Calculated properties

r2SCAN predicts that an O vacancy (V_O) in monoclinic HfO2 in P2_1/c, no. 14 (O site with 4 Hf ligands, mean bond length 2.20 Å, net spin moment 0 μB when the charge is 0 and 1 μB when it is -1) (remark: the host also self-traps holes; such values missed their lab check) has an emission FWHM at 0 K for hole capture in charge state -1 of 0.46 eV.